Calculations on the Al2AsInSb2(100) surface (I-4m2) (8.6 Å film) with MACE-MPA-0 (machine-learned potential) yield a surface energy of 0.45 J/m2.

Calculations on the Ba2HfO4(001) surface (I4/mmm) (20.4 Å film) with PBE yield a mean distance to the nearest neighbour of 2.272 Å, a distance between the film's outermost nuclei of 17.68 Å and a shortest distance between two atoms of 2.065 Å.

With PBE, we obtain for the CoFe2Rh(001) surface (Cmcm) (4.1 Å film) a surface energy of 1.97 J/m2.

With PBE, we obtain for the Ag2AlCu(100) surface (I-4m2) (7.7 Å film) a density of states within about 0.2 eV of the Fermi level of 0.407 states/eV per atom.

Calculations on the ordered In0.5Al0.5As0.5Sb0.5(11-20) surface (R3m) (5.9 Å film) with LDA yield a surface energy of 0.66 J/m2.

Calculations on the AlGaN6Sc4(010) surface (C2/m) (9.2 Å film) with PBE yield an electron affinity of 2.39 eV.

Calculations on Na3LiF4 (Pm-3m) with LDA yield a mean electronic relative permittivity of 1.925, a long-wavelength refractive index (mean over directions) of 1.387 and a birefringence (extraordinary less ordinary index) of 0.000.

Calculations on an As-for-S substitution (site 4 of 6) in MoPdS6Ti (Cm) (1 in 18) with r²SCAN+D3(BJ)+SOC (remark: doubtful: it includes the strain energy of another functional's geometry) yield a substitution energy of 1.23 eV.

Calculations on neutral antisite In on the Sb sublattice in ordered In0.5Al0.5Sb (I-42d) (32-atom cell, from the pure elements) with r2SCAN (remark: doubtful: it includes the strain energy of another functional's geometry) yield a formation energy of 1.56 eV.

Calculations on BAl3P2As2 (P3m1) with HSE06 yield a calculated widest gap near the Fermi level of 1.468 eV and a calculated gap between filled and empty levels of 1.468 eV.

With PBEsol, we obtain for the Si4TaTi(110) surface (F222) (4.1 Å film) (remark: doubtful) a density of states within about 0.2 eV of the Fermi level of 0.690 states/eV per atom.

Calculations on ordered CdSe0.5S0.25Te0.25 (Amm2) with mBJ yield a calculated band gap of 1.41 eV.

With r²SCAN+D3(BJ), we obtain for a sheet of InGaSSe (R3m) (4 layers) (remark: doubtful) an electron affinity of 5.72 eV.

Calculations on the ordered Na0.75Li0.25I(10-10) surface (R-3m) (3.9 Å film) with WC yield an electron affinity of 2.18 eV.

Calculations on BiFeO6PbZr (Imm2) with HSEsol yield a largest spin moment on one atom of 4.143 μB.

With PBEsol, we obtain for Cd2HgS2Se (P3m1) a lattice constant a of 4.188 Å, a lattice constant c of 10.28 Å, a density of 6.044 g/cm³, a mean distance to the nearest neighbour of 2.551 Å and a shortest distance between two atoms of 2.529 Å.

With PBEsol, we obtain for the ordered Sc0.5In0.5N(001) surface (I41/amd) (4.5 Å film) a mean distance to the nearest neighbour of 2.189 Å, a distance between the film's outermost nuclei of 2.380 Å and a shortest distance between two atoms of 2.090 Å.

Calculations on a two-dimensional (2D) nanosheet of epsilon-indium(II) selenide (3 layers) with PBE+D3(BJ) yield an ionization potential of 5.48 eV.

Calculations on Hf3Ge2 (P4/mbm) with MS2 yield a density of states within about 0.2 eV of the Fermi level of 0.667 states/eV per atom.

Calculations on a neutral Ta vacancy in Ta2N (P-31m) (27-atom cell, N-rich) with PET-MAD-S 1.6 (machine-learned potential) yield a formation energy of 0.91 eV.

Calculations on BiGeTe2 (R-3m) with BLYP (remark: doubtful: it includes the strain energy of another functional's geometry) yield a formation energy of 0.14 eV/atom.

Calculations on the ordered Mg0.25Zn0.75O(11-20) surface (P3m1) (8.2 Å film) with PBE yield an electron affinity of 4.22 eV.

Calculations on the (010) surface of InGa5P6 (Cm) (17.5 Å film) with r2SCAN yield a calculated smallest direct gap of 1.740 eV.

Calculations on ordered AlAs0.5P0.25Sb0.25 (Cm) with GFN1-xTB (tight binding) yield a highest zone-centre vibration of the computed cell of 415.9 cm⁻¹ and an energy of mixing from Al4As3Sb and Al4P3Sb in the Cm structure of -8.907 meV/atom.

Calculations on the AsGa2N(11-20) surface (R3m) (5.4 Å film) with PBE yield an electron affinity of 4.53 eV.

Calculations on the Al2CoNi2Ti(010) surface (Amm2) (4.0 Å film) with PBEsol yield a work function of 4.38 eV.

With PBEsol, we obtain for Al3O6Ti (R3) a lattice constant a of 4.876 Å, a lattice constant c of 13.23 Å, a density of 4.112 g/cm³, a mean distance to the nearest neighbour of 1.881 Å and a mean distance from Al to its 6 nearest neighbours of 1.930 Å.

With LDA, we obtain for Ge2NiTi (Pmn21) a density of states within about 0.2 eV of the Fermi level of 0.421 states/eV per atom.

With PBEsol, we obtain for C3Cd2MgN6 (C2/m) (remark: doubtful) an electron effective mass of 0.70 m_e.

With PET-OMAD-S (machine-learned potential), we obtain for the CsCl-type ruthenium monosilicide(110) surface (Pm-3m) (10.3 Å film) a surface energy of 1.78 J/m2.

With Stillinger-Weber (force field), we obtain for Cd5HgS3Te2Se (Pm) a volume of 28.1 Å³/atom.

Calculations on α-tungsten monoboride with PBE yield a density of states within about 0.2 eV of the Fermi level of 0.309 states/eV per atom.